K2MgCoH6(11-20) slab in P-3m1, trigonal, 8.6 Å film
functional: SG4
vacuum work function: 2.38 eV

TiCuAl(11-20) slab in P-6m2, hexagonal, 6.3 Å film
functional: vdW-DF-C09
vacuum work function: 4.16 eV